Calculations on monoclinic W₂As₃ (space group C2/m, monoclinic) with r2SCAN yield a bulk modulus B0 of 144 GPa.
With r2SCAN, we obtain for monoclinic Pd₂LiSb₂ (space group C2/m, monoclinic) a bulk modulus B0 of 88 GPa.
With r²SCAN+rVV10, we obtain for orthorhombic Er₄BTe₃ (space group Cmmm, orthorhombic) a bulk modulus B0 of 72 GPa.
Calculations on tetragonal CuYOSe (space group P4/nmm, tetragonal) with PBEsol yield a bulk modulus B0 of 93 GPa.